KSc(C<sub>2</sub>O<sub>4</sub>)<sub>2</sub>·2H<sub>2</sub>O [No. 180] | r2SCAN+rVV10 | calculated band gap 3.78 eV
LuY<sub>2</sub>Co [No. 62] | GGA-PBEsol | calculated band gap 0.00 eV
Sr<sub>2</sub>H<sub>3</sub>Br [No. 164] | HSE | calculated band gap 2.99 eV
spinel ZnGa<sub>2</sub>O<sub>4</sub> | an optimally tuned hybrid with spin-orbit coupling | calculated band gap 5.30 eV
Cr<sub>5</sub>O<sub>12</sub> [No. 60] | r2SCAN+U | calculated band gap 1.89 eV
MgIn<sub>2</sub>Se<sub>4</sub> [No. 82] | HSE | calculated band gap 2.30 eV
TlCuO [I4/mmm] | HSE | calculated band gap 1.12 eV
CeOs<sub>2</sub>Si<sub>2</sub> [No. 139], no spin | r²SCAN | calculated band gap 0.00 eV
NaCuSe [No. 129] | r2SCANh | calculated band gap 1.23 eV
NiS<sub>3</sub> [No. 11] | GGA-PBE | calculated band gap 0.77 eV
orthorhombic GdScO<sub>3</sub> | HSE | calculated band gap 6.19 eV
rock-salt LuN | HSE | calculated band gap 0.81 eV; vs measured: band gap = 1.6 eV (rock-salt)
BaWN3 [P21/c] | HSE | calculated band gap 2.28 eV
FeSnSe<sub>2</sub> [No. 11] | GGA-PBE | calculated band gap 0.00 eV
Li2Rh2Be15 [R-3m] | GGA-PBE | calculated band gap 0.00 eV
Fe<sub>2</sub>O<sub>3</sub> [No. 5] | r2SCAN+U | calculated band gap 1.88 eV; vs measured: Fe2O3 (α, R-3c): band gap = 2.2 eV (pure)